Computed values

We ran DD-PBE0 on HSE06 geometries on arsenic replacing nitrogen paired with arsenic replacing nitrogen in wurtzite GaN (charge +1, spin 1/2, about Cs symmetry, nucleus: Ga with 4 N at 1.93 to 1.95 Å, 5.05 Å from the atom with the most spin, mean of 2 alike) (remark: the isotropic part lacks core polarization) and found that its isotropic ⁶⁹Ga hyperfine coupling a is 14.3 MHz and its axial ⁶⁹Ga hyperfine coupling b (A∥ = a + 2b) is 2.92 MHz.
When Ga on As's site next to N on As's site in zinc-blende GaAs (F-43m) (charge 0, spin 1, about Cs symmetry, nucleus: Ga with 3 As at 2.44 to 2.45 Å and 1 Ga at 2.59 Å, 2.59 Å from the atom with the most spin, mean of 2 alike) is calculated with HSE06 (remark: the ground state is unsure; the isotropic part lacks core polarization), the isotropic ⁶⁹Ga hyperfine coupling a is 170 MHz and the axial ⁶⁹Ga hyperfine coupling b (A∥ = a + 2b) is 36.2 MHz.
We ran r2SCAN on HSE06 geometries on K on Ga's site in β-Ga2O3 (C2/m) (charge -1, spin 1/2, on the Ga site with 6 O at a mean 2.00 Å, about C1 symmetry, nucleus: Ga with 4 O at 1.83 to 1.85 Å, 2.91 Å from the atom with the most spin) (remark: this charge is never the stable one; the isotropic part lacks core polarization; in a test radical the isotropic part was over 25% off the all-electron value) and found that its isotropic ⁶⁹Ga hyperfine coupling a is -18.9 MHz and its axial ⁶⁹Ga hyperfine coupling b (A∥ = a + 2b) is 0.55 MHz.